Calculated properties

| crystal | symmetry | system | functional | remark | result |
|---|---|---|---|---|---|
| Ba2MnAs2O8 | P-1, triclinic | Sn substitutional on As (Sn_As), 1 in 4 | PBEsol+DMFT | - | largest screened d-shell local moment in the paramagnetic phase 4.830 μB; instantaneous d-shell moment (maximum over sites) 4.847 μB |
| CaNbPd6 | P4/mmm, tetragonal | neutral Ca vacancy (V_Ca), 32-atom cell | r²SCAN | doubtful | N(E) within ~0.4 eV of E_F 0.540 states/eV per atom |
| V6IrAu | Pm-3, cubic | neutral Au vacancy (Vac_Au), 32-atom cell | r2SCAN+rVV10+SOC | - | N(E) within ~0.4 eV of E_F 1.051 states/eV per atom |
| Ga2AlN3 | Pm | neutral N vacancy (site 4 of 6), 48-atom cell, from the pure elements | r²SCAN | - | defect formation energy 5.72 eV |